Computed values

Within r2SCAN+rVV10, SrPb2Sb2 (strontium lead antimonide) [R-3m] is found to have a shear elastic modulus of 21.1 GPa, a Young's modulus E of 52.4 GPa, a Poisson ratio of 0.25, a crystal density of 7.18 g cm⁻³, a bulk modulus of 32.7 GPa and a universal elastic anisotropy index of 1.7.